Simulation summary

Cd₂HgSe₃ [No. 146], point defect Al_{Cd} (site 1 of 2), 1 of 8 replaced / SCAN+rVV10 / computed max. energy gap near E_F 0.239 eV / computed occupied-unoccupied gap 0.000 eV
Fe2Si [P-3m1], Ge substituting for Si, 1 in 12 / PBEsol / ΔE_sub 1.09 eV
CuPt-ordered In₂PAs / r2SCAN / computed band gap 0.47 eV
Ba₃NbFe₂O₉ [No. 164], neutral point defect V_{Ba} (site 1 of 2), 30-atom simulation cell / PBEsol / net magnetic moment of the simulation cell (spin only) 15.24 Bohr magnetons / maximum spin magnetic moment on a single atom 2.956 Bohr magnetons
ZnSnSiO5 [C2/c] / r2SCAN (remark: doubtful) / directional harmonic mean hole mass ⟨1/m_h*⟩⁻¹ 1.403 m0
FeIrGa [No. 189], (101̄0) facet, 10.3 Å thick film / optPBE-vdW / vacuum work function 5.03 eV
Cs₂RbScF₆ [No. 225] / HISS / computed band gap 9.74 eV
Nb₂PdSi₂ [No. 127], (100) facet, 15.9 Å thick film / HSE06 / vacuum work function 3.83 eV
Mg₂AgInS₄ [No. 121], point defect Ga_{Mg}, 1 of 10 replaced / PBEsol (remark: doubtful: the moment doesn't fit the electron count, so bands are partly filled on this k-mesh) / net magnetic moment of the simulation cell (spin only) 0.749 Bohr magnetons / maximum spin magnetic moment on a single atom 0.122 Bohr magnetons
Nb3Te2 [I4/mmm], I substituting for Te, 1 in 10 / rev-vdW-DF2 / ΔE_sub 0.45 eV
Cu₆In₂SnSb [No. 25] / r2SCAN / formation enthalpy 0.09 eV/atom
MnAg₂Au₆Cu₂ [No. 12] / HISS (remark: doubtful: it includes the strain energy of another functional's geometry) / enthalpy of mixing ΔH_mix from the C2/m end members MnAu₈Cu₂ and MnAg₈Cu₂ -16.25 meV per atom
Nb₈InHgAl₂C₄ [No. 44] / PBEsol / DOS within ~0.4 eV of E_F 0.415 states/eV per atom / enthalpy of mixing ΔH_mix from the P6̄m2 end members Nb₄HgAlC₂ and Nb₄InAlC₂ -2.240 meV per atom
TaTi3Mn8Al4 [Pm-3m] / SevenNet-0 (machine-learned potential) / polycrystalline transverse sound velocity 3.279 km s⁻¹ / elastic-constant Debye temperature T_D 462.5 K
CaAu₈Al₄ [No. 12], neutral point defect Alᵢ, 26-atom cell, chemical potentials of the pure elements / SevenNet-0 (machine-learned potential) / ΔE_f 0.11 eV
InGa₅Sb₆ [No. 3], point defect Si_{Sb} (next to 3 Ga and 1 In), 1 of 12 replaced / PBEsol (remark: doubtful) / ΔE_sub 0.63 eV
WIr₈ [No. 139], (001) facet, 7.7 Å thick film / HISS / computed band gap 0.00 eV
Nb3V4Sn2 [P-3m1], (11-20) surface, 6.7 Å film / r2SCAN / average nearest-neighbour interatomic distance 2.594 Å / z_max − z_min of the slab's atomic positions 4.686 Å / shortest interatomic contact 2.419 Å
MgLaY [No. 107], (100) facet, 5.6 Å thick film / HSE06 / computed band gap 0.00 eV
Pd₅CuAs [No. 123], neutral point defect Cu_{Pd} (12-fold site), 28-atom simulation cell / r2SCAN+SOC / DOS within ~0.4 eV of E_F 0.502 states/eV per atom
beta-MoSi₂ [No. 180], point defect Ge_{Mo}, 1 of 9 replaced / LDA / computed occupied-unoccupied gap 0.000 eV
Zr2BN [Cmcm], (001) surface, 12.7 Å film / HISS / computed band gap 0.00 eV
MgNa₂SiSe₄ [No. 42] / PBEsol / cell volume per atom 27.3 Å3/atom
In6GaAs7 [Cm], Al substituting for In (site 6 of 6), 1 in 18 / r2SCAN / a 7.382 Å / unit-cell edge length b 4.261 Å / lattice parameter c 24.48 Å / mean distance between the dopant and its 4 nearest neighbours 2.479 Å / relative change in mean atomic volume -1.159 %